Computed values

We ran r2SCAN+rVV10 on CsAgS₃ (space group No. 15) and found that its formation enthalpy is -0.55 eV per atom.
When TlBO3 (space group R-3c) is calculated with r2SCAN+rVV10, the formation enthalpy is -1.75 eV per atom.
We ran r2SCAN on Mo₆Ni₇ (space group No. 166) and found that its formation enthalpy is -0.01 eV per atom.
When Sr₂Pt₂Cu (space group No. 71) is calculated with r2SCAN, the formation enthalpy is -0.73 eV per atom.